DFT results

hexagonal La2O3 [P-3m1], Sr on La's site next to Y on La's site, charge 0, spin 1/2, about C1 symmetry, nucleus: La with 7 O at 2.32 to 2.79 Å, 4.77 Å from the atom with the most spin by DD-PBE0 on HSE06 geometries (remark: a lower, rearranged state exists; the isotropic part lacks core polarization) → isotropic ¹³⁹La hyperfine coupling a 8.86 MHz, axial ¹³⁹La hyperfine coupling b (A∥ = a + 2b) 4.87 MHz